Calculations on one HF molecule in GeO2 (amorphous) (min.-energy site, 1 cell, d(center–nearest atom) = 2.43 Å in pristine glass, min. contact d(H···O) = 1.50 Å) with rev-vdW-DF2 on r2SCAN+rVV10 geometries (remark: not checked against measurements; a learned potential made the glass) yield a solution energy (from the free gas, negative if bound) of -0.50 eV.
With PBEsol on r2SCAN geometries, we obtain for Ti on the Ni site (TiNi) in trigonal Ni2Al3 (P-3m1, No. 164) (remark: not checked against measurements) a solution energy (against bulk Ti and bulk Ni) of 2.97 eV.
Calculations on In on the C site (InC) in cubic NbC (niobium carbide) (Fm-3m, No. 225) with optB86b-vdW on r2SCAN geometries (remark: not checked against measurements) yield a solution energy (against bulk In and diamond) of 6.81 eV.
Calculations on Cd on C's site in WC (P-6m2) with RPBE on r2SCAN geometries (remark: not checked against measurements) yield a solution energy (against bulk Cd and diamond) of 11.07 eV.
With optB86b-vdW on r2SCAN geometries, we obtain for Au on Ti's site in RuTi (Pm-3m) (remark: not checked against measurements; may not be converged with the cell's size) a solution energy (against bulk Au and bulk Ti) of 2.08 eV.
With rev-vdW-DF2 on r2SCAN+rVV10 geometries, we obtain for one triplet O2 molecule in Hf2Si2O5N2 (amorphous) (lowest-energy site in one cell, centered 2.63 Å from the nearest atom of the pristine glass, shortest O–O contact 2.66 Å) (remark: not checked against measurements; a learned potential made the glass; the search can miss sites where the gas takes an electron or reacts) a solution energy (from the free gas, negative if bound) of 0.06 eV.
With optB86b-vdW on r2SCAN geometries, we obtain for Bi on the Si site (BiSi) in cubic NiSi2 (nickel disilicide) (Fm-3m, No. 225) (element-rich limits at μi = μi(pure element) or where a vacancy formation energy reaches zero, other compounds neglected) (remark: not checked against measurements) a solution energy (Ni-rich, Bi from bulk Bi) of 2.21 eV and a solution energy (Si-rich, Bi from bulk Bi) of 2.70 eV.
Calculations on Fe on the Al site (FeAl) in cubic RhAl (rhodium aluminide) (Pm-3m, No. 221) with r2SCAN (remark: not checked against measurements) yield a solution energy (against bulk Fe and bulk Al) of 1.76 eV.
Calculations on Bi on Nb's site in NbN (P-6m2) (rich limits set by the pure elements or spontaneous vacancies, ignoring other compounds) with optB86b-vdW on r2SCAN geometries (remark: not checked against measurements) yield a solution energy (Nb-rich, Bi from bulk Bi) of 6.59 eV and a solution energy (N-rich, Bi from bulk Bi) of 3.92 eV.
With RPBE on r2SCAN geometries, we obtain for Ga on the Nb site (GaNb) in hexagonal NbB2 (niobium diboride) (P6/mmm, No. 191) (remark: not checked against measurements) a solution energy (against bulk Ga and bulk Nb) of 4.24 eV.
With optB86b-vdW on r2SCAN geometries, we obtain for Ti on Al's site in IrAl (Pm-3m) (remark: not checked against measurements) a solution energy (against bulk Ti and bulk Al) of 0.09 eV.
Calculations on one Ar atom in Ta3N5 (amorphous) (min.-energy site, 1 cell, d(center–nearest atom) = 2.82 Å in pristine glass, min. contact d(Ar···N) = 2.90 Å) with rev-vdW-DF2 on r2SCAN+rVV10 geometries (remark: not checked against measurements; a learned potential made the glass) yield a solution energy (from the free gas, negative if bound) of 0.17 eV.